Calculated properties

At the HSE06 level, the (010) face of monoclinic MgBe<sub>2</sub>S<sub>3</sub> [Cc] (5.5 Å thin film) shows an ionization potential (IP) of 6.5 eV. At the r²SCAN level, substitutional Sn on the Ti site in a sheet of ordered Hf<sub>0.25</sub>Zr<sub>0.25</sub>Ti<sub>0.5</sub>S<sub>2</sub> (1/6 substitution) shows a unit-cell parameter a of 3.582 Å, a unit-cell parameter b of 12.38 Å, a vertical distance between the top and bottom atoms of 3.010 Å, a mean distance between the dopant and its 6 nearest neighbours of 2.567 Å and a change in the in-plane area per atom of 1.234 %. At the PBEsol level, Au substituting for Rh (site 1 of 3) in IrRh5Pt4 [P4/mmm] (5% Au) shows a DOS within ~0.4 eV of E<sub>F</sub> of 1.446 states/eV per atom. According to HSE06, InAl2Ga2Sb5 [Imm2] has a computed energy gap of 1.0 eV. According to MEAM (force field), tetragonal Fe<sub>5</sub>CoNi<sub>4</sub> [P4/mmm] has a VRH shear modulus G of 68.20 GPa, an isotropic Young's modulus in the Voigt–Reuss–Hill (VRH) scheme of 182.3 GPa, a C<sub>11</sub> of 332.3 GPa, a C<sub>12</sub> of 84.59 GPa, a C<sub>13</sub> of 137.5 GPa and a C<sub>33</sub> of 291.3 GPa. According to PBEsol, Y5RhPd4 [P4/mmm] has an average volume per atom of 20 Å3/atom. At the LDA level, a neutral As vacancy (site 4 of 7) in monoclinic In<sub>4</sub>GaAl<sub>2</sub>As<sub>7</sub> [Cm] (pure-element reservoirs, 42-atom supercell) (remark: doubtful: it includes the strain energy of another functional's geometry) shows a formation energy E<sub>f</sub> of 2.8 eV. At the PET-OMAD-S (machine-learned potential) level, BaSrPdAg [F-43m] shows a polycrystalline longitudinal sound velocity of 2.900 km s⁻¹, an isotropic aggregate V<sub>S</sub> of 1.504 km s⁻¹ and a Debye temperature (elastic) of 164.9 K.